Formula & Case & Theory & Remark & net W atom uptake per ALD cycle at 400 °C [atoms/nm²] \\
\hline
thermal ALD of W on W(110) from W(C6H6)2, then O2, then NH3 & doses: 10 Pa for 2 s then 100 Pa for 10 s then 100 Pa for 10 s, with 5 s purges & a mean-field microkinetic model on rev-vdW-DF2 (worse than guessing on published processes) & this model missed its lab check; the model has no sink for the precursor's carbon, so any that stays limits growth; saturation is unsure, as dense layers rebuild the surface; self-limited growth & 2.8 \\